DFT results

r2SCAN+rVV10 gives stannous oxide (SnO) in F-43m, No. 216 (remark: doubtful: it includes the strain energy of another functional's geometry) an energy relative to the Cmc21 phase of 493.7 meV/atom.